* gas-phase dissociative electron attachment e⁻ + HfCl2(OEt) → HfCl2⁻ + OEt: CCSD(T)//ωB97X-D3(BJ) (remark: not checked against measurements; a structure keeps a stray imaginary mode) E$_{th}$ (thermochemical, 0 K) 3.94 eV
* hydroxylated monoclinic ZrO$_2$($\bar{1}$11) facet bearing 4.5 bridging OH groups per square nanometer, reaction Ru(tmm)(CO)3 → Ru(tmm)(CO)2* + CO (Ru(tmm)(CO)3 = tricarbonyl(trimethylenemethane)ruthenium) at a full inhibitor layer of bis(dimethylamino)dimethylsilane (bound by SiMe2(NMe2)2 + H* → SiC4H12N* + C2H7N; 2.3 per nm²), less one molecule per cell,, lateral cell area 1.33 nm², under 10 Pa of gas: transition-state theory on HSE06-D3(BJ)//r2SCAN+rVV10 (remark: not checked against measurements; an unconfirmed saddle; with estimated vibrations) log10 of the net rate per site in s⁻¹ at 150 °C, ignoring competing reactions -7.6, log10 of the net rate per site in s⁻¹ at 250 °C, ignoring competing reactions -6.2, log10 of the net rate per site in s⁻¹ at 350 °C, ignoring competing reactions -5.2
* free-standing (210) slab of antipolar orthorhombic (Pbca) HfO$_2$ with 5 cation layers, indexed with a = 10.0 Å, b = 5.2 Å, c = 5.0 Å, no adsorbates: r2SCAN+rVV10 (remark: not checked against measurements; the k-mesh can miss a band edge) E$_{vac}$ − E$_{VBM}$ at the surface with the higher E$_{vac}$ 5.51 eV, surface ionization potential on the side where the vacuum level lies lower 5.43 eV, electron affinity referenced to the higher of the slab's two vacuum levels 1.77 eV, lower-vacuum-level-side electron affinity 1.68 eV, theoretical energy band gap (counting any surface states) 3.75 eV
* W(110), with half a layer of O in threefold hollows (2×1), surface W atom (bonded to 2 O and 10 W; 1.1 Å below the surface's top heavy atom; one of 8 alike): r2SCAN+rVV10 length of the shortest tungsten–oxygen bond 2.05 Å, longest W–O bond 2.07 Å, shortest W–W bond 2.63 Å, maximum W–W bond length 3.19 Å
* reaction Rh(C2H4)(acac)* → Rh(acac)* + C2H4* on Rh(111), acac: acetylacetonate: harmonic transition-state theory on rev-vdW-DF2 (remark: this method missed its lab check on barriers; the saddle has no imaginary mode on a rigid slab) log10(k$_1$/s⁻¹), forward step, T = 200 °C 10.7, log10(k$_1$/s⁻¹), forward step, T = 300 °C 11.1, log10(k$_1$/s⁻¹), forward step, T = 400 °C 11.5, log10 of the reverse rate constant in s⁻¹ at 300 °C, per site at unit coverages 12.0
* InGaZnO4 (P2/m), Al on Zn's site next to interstitial O, Ga and Zn ordered in rows, charge 0, spin 1/2, about C1 symmetry, nucleus: Zn with 5 O at 2.00 to 2.22 Å, 2.38 Å from the atom with the most spin: r2SCAN on HSE06 geometries (remark: this charge is never the stable one) ⁶⁷Zn quadrupolar coupling constant C$_Q$ -10.4 MHz, net spin within the atom's Voronoi cell 0.015 electrons
* gaseous AcOtBu, name: tert-butyl acetate: binary-encounter-Bethe (BEB) theory on Hartree-Fock orbitals with an ωB97M-V threshold (remark: not checked against measurements) E(σ$_{max}$) for electron-impact ionization 84 eV
* 3-cation-layer brookite TiO$_2$(010) slab in vacuum, indexed with a = 9.2 Å, b = 5.4 Å, c = 5.1 Å, no adsorbates: PBEsol on r2SCAN+rVV10 geometries (remark: not checked against measurements) surface energy per unit area (mean of both faces) 0.92 J m-2, magnitude of the vacuum-level step across the film 0.00 eV
* gallium monophosphide (P6$_3$mc, no. 186), (0001) I1 intrinsic stacking fault: HSE06 on r2SCAN geometries (remark: not checked against measurements) fault energy per unit area -23.2 mJ/m²
* gas-phase reaction In(dmae) → In + dmae, dmae: 2-dimethylaminoethoxo: a collision-limit estimate on CCSD(T)//PBE0-D3(BJ) (remark: not checked against measurements; spin-orbit coupling is treated only roughly) log10 of the upper-bound first-order rate constant (s⁻¹) in the high-pressure limit at 200 °C -25.4, log10 of the upper-bound first-order rate constant (s⁻¹) in the high-pressure limit at 300 °C -18.0, log10 of the upper-bound first-order rate constant (s⁻¹) in the high-pressure limit at 400 °C -12.8
* the reactant complex of the gas-phase protolysis Al(CH3)2Cl + CH3OH → Al(CH3O)(CH3)2 + HCl, singlet: PBE0-D3(BJ)//ωB97X-D3(BJ) (remark: not checked against measurements) enthalpy at 298 K with respect to the infinitely separated reactants -92.3 kJ/mol
* elemental silicon (Fd$\bar{3}$m, no. 227), ordered alloy with tin at a site fraction x = 1/32 on the silicon sublattice, Si$_{31}$Sn (I$\bar{4}$3m), uncharged cell, stretched in the [111] direction with all other strains free to relax: DFT (r2SCAN) interatomic distance for the most elongated Si–Si neighbor pair under 12.5% tensile strain 2.646 Å, interatomic distance for the most elongated Si–Si neighbor pair under 15% tensile strain 2.728 Å, interatomic distance for the most elongated Si–Si neighbor pair under 17.5% tensile strain 2.824 Å, interatomic distance for the most elongated Si–Si neighbor pair under 20% tensile strain 2.930 Å, interatomic distance for the most elongated Si–Si neighbor pair under 22.5% tensile strain 3.878 Å